Calculated properties

Within PBE0-D3(BJ)//ωB97X-D3(BJ), the gas-phase silylation reaction WOCl4 + SiH2Cl2 → WO(SiHCl2)Cl3 + HCl (remark: not checked against measurements) is found to have a ΔH_rxn at 298 K of 57.3 kJ mol⁻¹.

A gold-for-silicon substitution in 3C-silicon carbide was studied in HSE06 (remark: spin-orbit coupling matters here, and is left out; less sure for a partly filled d or f shell; a charge may not be stable), where its transition level ε(+1/+2) measured from the VBM equals 0.08 eV, its transition level ε(+1/+2) measured down from the CBM equals 2.15 eV, its transition level ε(−2/−1) measured from the VBM equals 2.18 eV and its transition level ε(−2/−1) measured down from the CBM equals 0.04 eV.